Computed values

Task: estimate the r²SCAN+U result for the (111) surface plane of WScO4 (Cmmm, #65) (terminated by 2 O over ScW).
Answer: outward displacement of the outermost O atoms relative to the slab centre -0.05 Å

Q: What does r²SCAN+rVV10 give for a randomly mixed alloy of Mo(Te0.9665O0.0335)2 (P63/mmc, #194)?
A: The formation enthalpy is -0.34 eV per atom.

Q: What does r2SCAN meta-GGA give for the (10-1) surface plane of Sc6N5 (C2/m, #12) (terminated by Sc over Sc4N5)?
A: The surface energy σ is 1.37 J/m².

Task: estimate the HSE06 hybrid DFT result for a H interstitial (H_i) in Ca6Sb2AsP (P21/c, #14).
Answer: E(1+/1−) - E_VBM 0.64 eV and E_CBM - E(1+/1−) 1.05 eV

Q: What does r²SCAN with HSE06 band edges give for a vacancy on the Ba sublattice (V_Ba) in BaSi2O2N2 (Pbcn, #60) (optimal growth conditions for forming the defect) (remark: further charges may be stable)?
A: The formation energy with the Fermi level at midgap is 2.29 eV.

Task: estimate the r²SCAN+rVV10 with HSE06 band edges result for a vacancy on the Sn sublattice (V_Sn) in SnGeTe2 (R3m, #160) (optimal growth conditions for forming the defect) (remark: Its formation energy is below zero at every Fermi level, so either the crystal takes up this defect in bulk, or a competing phase that would limit it isn't listed).
Answer: formation energy (charge 0, Fermi level at VBM) -0.27 eV, formation energy (charge -1, Fermi level at VBM) -0.26 eV and formation energy (charge -2, Fermi level at VBM) -0.23 eV

Task: estimate the r²SCAN with HSE06 band edges result for a S self-interstitial (S_i) in YPS4 (I41/acd, #142) (optimal growth conditions for forming the defect) (remark: further charges may be stable).
Answer: formation energy (charge +2, Fermi level at VBM) -0.41 eV, formation energy (charge +1, Fermi level at VBM) 0.51 eV, formation energy (charge 0, Fermi level at VBM) 1.36 eV and formation energy (charge -2, Fermi level at VBM) 6.36 eV

Q: What does r²SCAN with HSE06 band edges give for a Lu self-interstitial (Lu_i) in zircon VLuO4 (remark: further charges may be stable)?
A: The photoluminescence linewidth at room temperature for recombination of a valence-band hole with the defect in charge state +2 is 0.69 eV.